First-principles data

kesterite-type Cu$_2$ZnGeTe$_4$, Cu-site In (site 1 of 2), site fraction 1/10 / MACE-MPA-0 (machine-learned potential) / ΔE$_{sub}$ -0.06 eV
AlB$_2$ [P6/mmm, #191], Al-site Mo, site fraction 1/24 / DFT (r2SCAN) (remark: doubtful) / ΔE$_{sub}$ -1.06 eV
Nb$_2$SSe$_3$ [P-6m2, #187], Nb-site Sb (site 1 of 3), site fraction 1/12 / MACE-MPA-0 (machine-learned potential) (remark: doubtful: it includes the strain energy of another functional's geometry) / ΔE$_{sub}$ 3.41 eV
CaNi$_4$AsP$_2$ [P4/mmm, #123], P-site Se, site fraction 1/8 / hybrid DFT (HSE06) / ΔE$_{sub}$ 0.24 eV
zircon LuVO$_4$, Lu-site Sc, site fraction 1/8 / hybrid DFT (HSE06) (remark: doubtful: it includes the strain energy of another functional's geometry) / ΔE$_{sub}$ 0.66 eV
CaYSe$_2$ [P4/mmm, #123], Ca-site Pb, site fraction 1/8 / rev-vdW-DF2 (remark: doubtful: it includes the strain energy of another functional's geometry) / ΔE$_{sub}$ 3.70 eV
paraelectric SbSI [Pnma, #62], Sb-site Cd, site fraction 1/8 / rVV10 / ΔE$_{sub}$ 0.76 eV
Ca$_3$Zn$_4$ [C2/m, #12], Zn-site Li (8-fold site), site fraction 1/20 / hybrid DFT (HSE06) / ΔE$_{sub}$ 0.45 eV